Simulation summary

compound; space group; method; result
FrLiS; P4/nmm; r²SCAN+rVV10; "shear modulus 15.6 GPa; Young's modulus of elasticity 38.6 GPa; Poisson's ratio ν 0.24; crystal density 5.41 g/cc; inverse volume compressibility 23.4 GPa; universal anisotropy index (5G_V/GR + KV/KR − 6) 1.7"
Ba3Ho2WO9; P-3m1; r²SCAN; electron band mass 1.10 mₑ